Computed values

## In2Ga4NSb5 (P3m1)
DFT-PBEsol results
formation enthalpy: 0.12 eV atom⁻¹

## WSiC2 (P-4m2)
vdW-DF-cx results
formation enthalpy: 0.44 eV atom⁻¹

## As2TaNb3Ge4Sb2 (I4mm)
r2SCAN+rVV10 results
remark: doubtful: it includes the strain energy of another functional's geometry
formation enthalpy: -0.39 eV atom⁻¹

## InMo3 (Fm-3m)
PET-MAD-S 1.6 (machine-learned potential) results
formation enthalpy: 0.34 eV atom⁻¹

## ordered Zn0.5Hg0.5Se (P-4m2)
PET-OMAD-S (machine-learned potential) results
formation enthalpy: -0.42 eV atom⁻¹

## Bi4Sb2Te9, two-dimensional (2D) nanosheet
DFT-PBE results
formation enthalpy: -0.21 eV atom⁻¹

## Ta2W3 (Fmmm)
PET-MAD-S 1.6 (machine-learned potential) results
formation enthalpy: -0.05 eV atom⁻¹

## ZrSi5N8 (Pm)
DFT-PBE results
remark: doubtful: it includes the strain energy of another functional's geometry
formation enthalpy: -1.13 eV atom⁻¹

## WNbSe2Te2 (P-6m2)
PBE+D3(BJ) results
formation enthalpy: -0.43 eV atom⁻¹

## YScBN3 (Imm2)
DFT-r2SCAN results
formation enthalpy: -0.98 eV atom⁻¹

## Ir4NiSi10 (I4/m)
rSCAN results
remark: doubtful: it includes the strain energy of another functional's geometry
formation enthalpy: -0.49 eV atom⁻¹

## KLiNb2O6 (R3)
PW91 results
remark: doubtful: it includes the strain energy of another functional's geometry
formation enthalpy: -2.59 eV atom⁻¹

## Ti2TaNbCo8 (R3m)
DFT-PBEsol results
formation enthalpy: -0.29 eV atom⁻¹

## GeSi2 (P3m1)
WC results
remark: doubtful: it includes the strain energy of another functional's geometry
formation enthalpy: 0.01 eV atom⁻¹

## Hf2PdPtGeSi (Pmm2)
PET-OMat-S (machine-learned potential) results
formation enthalpy: -0.85 eV atom⁻¹

## TaReS2Te2 (P-6m2)
PBE+D3(BJ) results
formation enthalpy: -0.55 eV atom⁻¹

## Mg3CdZn4O8 (Pm)
MACE-MPA-0+D3(BJ) (machine-learned potential) results
formation enthalpy: -1.99 eV atom⁻¹

## Ba2AlVO6 (Pmm2)
DFT-PBE results
remark: doubtful: it includes the strain energy of another functional's geometry
formation enthalpy: -2.81 eV atom⁻¹

## Mo2Se3Te (P3m1)
r2SCAN+rVV10 results
remark: doubtful: it includes the strain energy of another functional's geometry
formation enthalpy: -0.61 eV atom⁻¹

## Zn4S2SeTe (P3m1), P3m1 order with 30% unlike pairs
DFT-PBE results
remark: doubtful: it includes the strain energy of another functional's geometry
formation enthalpy: -0.64 eV atom⁻¹

## TaW3 (P2/m)
r2SCAN+rVV10 results
formation enthalpy: -0.07 eV atom⁻¹

## CdSnO2 (Cmc21)
DFT (LDA) results
remark: doubtful: it relaxed to a cell whose proportions differ from the given one's by over 8%
formation enthalpy: -1.40 eV atom⁻¹

## Co4IrSi10 (C2/m)
DFT (LDA) results
remark: doubtful: it includes the strain energy of another functional's geometry
formation enthalpy: -0.57 eV atom⁻¹

## cubic GeTe (Fm-3m)
PET-OMAD-S (machine-learned potential) results
formation enthalpy: -0.10 eV atom⁻¹
experiment: GeTe (R3m): formation enthalpy -7.8 kcal/mol (298 K)

## ZrPd4AuZn2 (R-3m)
PET-MAD-S 1.6 (machine-learned potential) results
formation enthalpy: -0.53 eV atom⁻¹

## ψ-Au3In2
vdW-DF-cx results
formation enthalpy: -0.11 eV atom⁻¹

## Ga3AlSb2As2 (P3m1)
PET-OMat-S (machine-learned potential) results
formation enthalpy: -0.21 eV atom⁻¹

## 4H-SiC, started as P63mc
DFT (LDA) results
remark: doubtful: it includes the strain energy of another functional's geometry
formation enthalpy: -0.30 eV atom⁻¹
experiment: formation enthalpy -66.6 kJ/mol, or -0.345 eV/atom (4H)

## Li2SrTaNbSe7 (Cmmm)
MACE-MPA-0 (machine-learned potential) results
formation enthalpy: -0.91 eV atom⁻¹

## Cd2Zn3SeTe4 (R3m)
MACE-MPA-0 (machine-learned potential) results
formation enthalpy: -0.51 eV atom⁻¹

## Au3Cu3In2Sn (P3m1)
SevenNet-0 (machine-learned potential) results
remark: doubtful: it relaxed to a cell whose proportions differ from the given one's by over 8%
formation enthalpy: -0.01 eV atom⁻¹

## WVO4 (P2/m)
DFT-PBE results
formation enthalpy: -2.14 eV atom⁻¹